DFT results

* SeO3 (space group P-421c): rev-vdW-DF2 calculated bandgap 2.22 eV
* tetragonal Sr2Cd3ZnGa4 (space group P-4m2): MVS calculated bandgap 0.00 eV
* orthorhombic PdIn3 (space group Pmmn): DFT (r2SCAN) calculated bandgap 0.00 eV
* trigonal RuCo2NiGe2 (space group P3m1): DFT (PBEsol) calculated bandgap 0.00 eV
* cubic KBaP (space group F-43m), under biaxial strain of +2.4% in the (110) plane: GW (G0W0@r2SCAN) calculated bandgap 1.88 eV
* CuAu-ordered CuInS2: r2SCANh calculated bandgap 1.01 eV; vs observed: CuInS2 (chalcopyrite, I-42d): band gap 1.5 eV
* trigonal Sn2Si5C (space group P3m1): hybrid DFT (HSE06) calculated bandgap 0.00 eV
* TlF, sheet: DFT (LDA) calculated bandgap 3.46 eV
* monoclinic Ti2AsPSe8 (space group C2/m), under biaxial strain of -1.2% in the (001) plane: HSE06+D3(BJ) calculated bandgap 0.00 eV
* hexagonal RhCo7 (space group P-6m2), under biaxial strain of -2.4% in the (11-20) plane: hybrid DFT (HSE06) calculated bandgap 0.00 eV
* V (space group Im-3m), +2.25% uniaxial strain along [111], other dimensions held: HISS calculated bandgap 0.00 eV; vs observed: unstrained V (Im-3m): band gap 0 eV (a metal, no gap)
* trigonal Hf2NbSe3Te3 (space group P3m1), under biaxial strain of +2% in the (0001) plane, other dimensions fixed: LAK calculated bandgap 0.00 eV
* orthorhombic InAl3PAs3 (space group Pmm2), -1.6% [001] uniaxial strain: hybrid DFT (HSE06) calculated bandgap 1.97 eV
* orthorhombic Sn2HgSeTe2 (space group Imm2): r2SCAN+SOC calculated bandgap 0.00 eV
* triclinic Nb2O5 (space group P-1): QSGW calculated bandgap 5.24 eV; vs observed: Nb2O5 (phase not stated): band gap 3.4 eV (approximate)
* hexagonal Zr5Al3C (space group P63/mcm): BEEF-vdW calculated bandgap 0.00 eV
* orthorhombic Hf3NbCN2 (space group Imm2), +0.5% [001] uniaxial strain: SOGGA11 calculated bandgap 0.00 eV
* PoCl2 (space group Fm-3m): MS1 calculated bandgap 0.00 eV
* orthorhombic K2PbI4 (space group Imma): BEEF-vdW calculated bandgap 1.00 eV
* CuGeP2 (space group Cm): DFT (r2SCAN) calculated bandgap 0.00 eV
* LaCoH6 (space group R-3m): hybrid DFT (HSE06) calculated bandgap 3.11 eV
* monoclinic CH7N7O4 (space group Pc), under 4 GPa: DD-r2SCANH calculated bandgap 4.86 eV
* trigonal In4Al2P5As (space group P3m1): DFT (r2SCAN) calculated bandgap 1.24 eV
* Sc2InS (space group R-3m): HSEsol calculated bandgap 0.00 eV